Computed values

r2SCAN on HSE06 geometries gives Al on Hf's site next to Nb on Hf's site in monoclinic HfO2 (space group P21/c) (charge -1, spin 1/2, about C1 symmetry, nucleus: Hf with 7 O at 2.03 to 2.25 Å, 3.38 Å from the atom with the most spin) (remark: hardly checked against measurements for such a metal; the isotropic part lacks core polarization) a ¹⁷⁷Hf Fermi contact hyperfine interaction of 21.3 MHz and a dipolar ¹⁷⁷Hf hyperfine coupling constant T (A∥ = a_iso + 2T) of 0.40 MHz.
hybrid DFT (HSE06) predicts that an Y-on-Hf substitution in ordered Hf0.5Zr0.5O2 (space group Pc) (polar orthorhombic phase, Hf and Zr in alternate (001) planes, charge 0, spin 1/2, about C1 symmetry, nucleus: Hf with 7 O at 2.02 to 2.22 Å, 2.21 Å from the atom with the most spin) (remark: a lower, rearranged state exists; the defect's images may have set the spin's place; the isotropic part lacks core polarization) has a ¹⁷⁷Hf Fermi contact hyperfine interaction of -21.8 MHz and a dipolar ¹⁷⁷Hf hyperfine coupling constant T (A∥ = a_iso + 2T) of -0.79 MHz.